{"formula": "tetragonal Li4SrO", "sg": "P4/nmm", "case": "(001) facet", "xc": "r²SCAN", "surface formation energy [J/m2]": 0.46}
{"formula": "hexagonal AuReN2", "sg": "P63/mmc", "case": "(10-12) facet", "xc": "GGA-PBEsol", "surface formation energy [J/m2]": 2.13}